{"compound": "Rh2La3", "space_group": "No. 148", "system": "Hf replacing La (4-fold site), 1 in 18", "method": "SevenNet-l3i5 (machine-learned potential)", "energy of substitution [eV]": 0.48}
{"compound": "Al6AgNiRu2", "space_group": "No. 5", "system": "Si replacing Al (site 4 of 6), 1 in 18", "method": "PET-OMat-S (machine-learned potential)", "energy of substitution [eV]": 0.99}
{"compound": "ScHfN2", "space_group": "P4/mmm", "system": "V substituting for Hf, 1 in 8", "method": "DFT-PBEsol", "remark": "doubtful", "energy of substitution [eV]": 2.09}
{"compound": "V2TaGe6", "space_group": "No. 21", "system": "Zr replacing vanadium, 1 in 8", "method": "PET-MAD-S 1.6 (machine-learned potential)", "energy of substitution [eV]": -1.04}